Simulation summary

compound  method  remark  result
a Σ9(221) grain boundary in Cu with C in hole 1  LDA (SIESTA, on a learned potential's structure, single-ζ)  -  specific resistance 0.521 fΩ m²
substitutional Sb on Si site 1 of plane 2, with 4 Si nearest neighbors, in sample 4 of an amorphous Pt0.50Si0.50 contact to Si  DFT (r2SCAN)  -  volume added by the dopant 8.33 Å³; energy left once the dopant is taken out 0.012 eV; volume change left once the dopant is taken out, in size 0.47 Å³
Ru (31-40) grain boundary (structure 2) with substitutional O at the loose site  DFT (r2SCAN)  -  excess volume 0.661 Å; specific resistance 1.190 fΩ m²
insertion AlF + H3Si–OH → H3Si–AlF–OH  CCSD(T) at the basis limit  -  insertion barrier 50.83 kJ/mol; reaction energy -113.44 kJ/mol
Mo Σ13(510) GB with two O interstitials (sites 1 and 3)  DFT (r2SCAN)  -  excess volume 0.757 Å; specific resistance 1.395 fΩ m²
sample 4 of the junction between amorphous Ti0.33(Si,Ge)0.67 and the underlying Si0.5Ge0.5 with one P atom in an interstice of the film (site 2, coordination shell of 1 Ti, 3 Ge and 3 Si)  HSE06 + SOC  -  segregation energy from the bulk -0.84 eV; shift of the electron barrier 0.064 eV
second variant of the Σ17(223) grain boundary in copper with sulfur replacing the host atom at the spacious site  r2SCAN (our DFT code, on a learned potential's structure)  -  specific resistance 0.55 fΩ m²
oxygen on Ni(111), after 10 L of O2 at 300 K  the mean of r2SCAN and BEEF-vdW  a bulk oxide is more stable  adsorption energy of the last O atoms -1.17 eV; mean O adsorption energy -2.06 eV